Calculated properties

Crystal; Symmetry; Case; Method; Remark; log10 of the Na tracer diffusion coefficient (or its upper bound) at 1200 K with 2% Na vacancies, from MD with a universal interatomic potential [cm²/s]; log₁₀ Na-ion conductivity (or upper bound) at 1200 K with 2% Na vacancies from MD with a universal interatomic potential [S/cm]
NaO2Rh; No. 227; element: Na, temperature: 1200, vacancies: 2; PET-MAD, by classical dynamics; an upper limit; -7.97; -3.23